monoclinic BaN3Cl in P21/m, (010)-oriented surface, 6.7 Å slab / HISS (remark: doubtful: it includes the strain energy of another functional's geometry) / surface energy per unit area 0.34 J/m²
MoNiP in Pnma, (001) surface, 10.4 Å film / HSE06 (remark: doubtful: it includes the strain energy of another functional's geometry) / surface energy per unit area 2.12 J/m²
trigonal BaLaZn2Si2 in P-3m1, (11-20)-oriented surface, 8.5 Å slab / MACE-MPA-0 (machine-learned potential) / surface energy per unit area 0.91 J/m²
LaRhPdIn2 in P4/nmm, (100) surface, 6.8 Å film / PET-OMAD-S (machine-learned potential) / surface energy per unit area 0.99 J/m²
tetragonal CuAl6 in I4/mmm, (001)-oriented surface, 13.4 Å slab / SevenNet-l3i5 (machine-learned potential) / surface energy per unit area 0.81 J/m²
trigonal Ru2Rh in P-3m1, (10-11)-oriented surface, 9.2 Å slab / r2SCAN+SOC (remark: doubtful: it includes the strain energy of another functional's geometry) / surface energy per unit area 2.99 J/m²
monoclinic Nb4W3 in Cm, (010)-oriented surface, 8.0 Å slab / HSE06 (remark: doubtful: it includes the strain energy of another functional's geometry) / surface energy per unit area 3.31 J/m²
trigonal Zr3TiAs4 in P3m1, (11-20)-oriented surface, 5.6 Å slab / LDA (remark: doubtful: it includes the strain energy of another functional's geometry) / surface energy per unit area 1.72 J/m²
hexagonal SrRhAs in P63/mmc, (11-20)-oriented surface, 8.3 Å slab / PET-OMat-S (machine-learned potential) / surface energy per unit area 0.81 J/m²
HfGa2-type TiAl2, (001)-oriented surface, 6.0 Å slab / EAM (force field) / surface energy per unit area 1.08 J/m²
LaBi2Sb2 in Cmcm, (100) surface, 4.5 Å film / PBEsol / surface energy per unit area 0.58 J/m²
tetragonal ZrMoO4 in I41/amd, (110)-oriented surface, 8.8 Å slab / r²SCAN / surface energy per unit area 1.64 J/m²
tetragonal MgAg2SiTe4 in I-42m, (100)-oriented surface, 15.7 Å slab / PET-OMAD-S (machine-learned potential) / surface energy per unit area 0.41 J/m²
orthorhombic Ti2Cu3Al in Cmmm, (010)-oriented surface, 6.3 Å slab / EAM (force field) / surface energy per unit area 1.61 J/m²
monoclinic CdSnGe2O6 in C2/c, (010)-oriented surface, 10.0 Å slab / PBEsol / surface energy per unit area 0.39 J/m²
cubic SrReF6 in Fm-3m, (110)-oriented surface, 9.2 Å slab / r2SCAN+rVV10 (remark: doubtful: it includes the strain energy of another functional's geometry) / surface energy per unit area 0.62 J/m²
TaNb2Ru5 in Pbam, (100) surface, 8.1 Å film / HSE06 (remark: doubtful: it includes the strain energy of another functional's geometry) / surface energy per unit area 3.16 J/m²
BaLaAu4 in P6/mmm, (11-20) surface, 7.1 Å film / r2SCAN+SOC (remark: doubtful: it includes the strain energy of another functional's geometry) / surface energy per unit area 0.92 J/m²
ScAg2InO4 in P-3m1, (10-10) surface, 5.6 Å film / PBEsol / surface energy per unit area 0.72 J/m²
monoclinic Y6BSe3S2 in C2/m, (010)-oriented surface, 5.9 Å slab / HSE06 (remark: doubtful: it includes the strain energy of another functional's geometry) / surface energy per unit area 0.95 J/m²
Ba5SSe4 in Immm, (100) surface, 9.2 Å film / PBEsol+D3(BJ) (remark: doubtful: it includes the strain energy of another functional's geometry) / surface energy per unit area 0.86 J/m²
orthorhombic Sn2Ge3SeTe4 in Imm2, (100)-oriented surface, 6.3 Å slab / PBEsol / surface energy per unit area 0.48 J/m²
MoIr8 in I4/mmm, (100) surface, 4.1 Å film / r²SCAN / surface energy per unit area 3.11 J/m²
CrIr4 in I4/m, (001) surface, 3.8 Å film / LDA+SOC (remark: doubtful: it includes the strain energy of another functional's geometry) / surface energy per unit area 3.52 J/m²
tetragonal ThAsS in P4/nmm, (100)-oriented surface, 9.9 Å slab / MACE-MPA-0 (machine-learned potential) / surface energy per unit area 0.97 J/m²
hexagonal CaSb in P63/mmc, (11-20)-oriented surface, 14.2 Å slab / GAM (remark: doubtful: the k-mesh, or the interpolation on it, may be too coarse) / surface energy per unit area 0.47 J/m²
YSc2ZrSb2 in I4mm, (100) surface, 8.3 Å film / r²SCAN / surface energy per unit area 1.21 J/m²
trigonal ScIn2N3 in P3m1, (11-20)-oriented surface, 7.0 Å slab / AM05 (remark: doubtful: it includes the strain energy of another functional's geometry) / surface energy per unit area 1.43 J/m²
tetragonal Nb2Ru3In in P4/mmm, (110)-oriented surface, 9.0 Å slab / r²SCAN / surface energy per unit area 1.80 J/m²
rhombohedral Ga4AlPSb4 in R3m, (11-20)-oriented surface, 8.5 Å slab / OFR2 (remark: doubtful: it includes the strain energy of another functional's geometry) / surface energy per unit area 0.56 J/m²
hexagonal Bi3Se3O in P63/m, (0001)-oriented surface, 12.1 Å slab / PBEsol / surface energy per unit area 0.26 J/m²
hexagonal LaCuIn in P-62m, (10-10)-oriented surface, 19.3 Å slab / r²SCAN / surface energy per unit area 1.13 J/m²